Calculated properties

C14H28Co3N6O20P4 (space group P-1) by r2SCAN+rVV10 -> rate of change of the band gap with pressure -0.5 meV/GPa, theoretical change in band gap per unit volumetric strain 0.01 eV, theoretical aV (lowest direct gap) 0.03 eV, volume scaling exponent of the magnetic moment -0.01, incompressibility K 21.7 GPa
Mg2InWO6 (magnesium indium tungsten oxide) (space group P1) by r2SCAN+U -> rate of change of the band gap with pressure 0.6 meV/GPa, theoretical change in band gap per unit volumetric strain -0.11 eV, theoretical aV (lowest direct gap) 0.23 eV, volume scaling exponent of the magnetic moment 0.14, incompressibility K 167 GPa
MgNi3P4O14 (space group P2_1/c) by r2SCAN+U -> rate of change of the band gap with pressure 13.3 meV/GPa, theoretical change in band gap per unit volumetric strain -1.53 eV, theoretical aV (lowest direct gap) -1.58 eV, volume scaling exponent of the magnetic moment -0.01, incompressibility K 115 GPa
MnAu2F8 (space group P21/c) by r2SCAN+U -> rate of change of the band gap with pressure -64.0 meV/GPa, theoretical change in band gap per unit volumetric strain 1.38 eV, theoretical aV (lowest direct gap) 1.40 eV, volume scaling exponent of the magnetic moment 0.01, incompressibility K 21.5 GPa